DFT results

Task: estimate the MACE-MPA-0 (machine-learned potential) result for Cd2LaTaN4 in I-4m2 (remark: without LO-TO splitting).
Answer: ω$_{max}$(Γ) 604 cm^-1

Task: estimate the DFT-PBE result for monoclinic gallium copper indium oxide GaCu$_{2}$InO$_{4}$ in P2/m, No. 10 (remark: without LO-TO splitting).
Answer: ω$_{max}$(Γ) 648 cm^-1

Q: What does EAM (force field) give for hexagonal Ag-Ni-Al compound AgNiAl$_{2}$ in P$\bar{6}$m2, No. 187 (remark: doubtful: it relaxed to a cell whose proportions differ from the given one's by over 8%; without LO-TO splitting)?
A: The ω$_{max}$(Γ) is 289 cm^-1.

Q: What does DFT-PBE give for trigonal tin silicide SnSi$_{5}$ in P3m1, No. 156 (remark: without LO-TO splitting)?
A: The ω$_{max}$(Γ) is 477 cm^-1.